Simulation summary

| formula | space group | theory | remark | ΔH_mix relative to GeSi2O6 (C2) and GeHf2O6 (C2) [meV atom⁻¹] |
|---|---|---|---|---|
| GeHfSiO6 | P1 | PBE | doubtful: it includes the strain energy of another functional's geometry | 3.640 |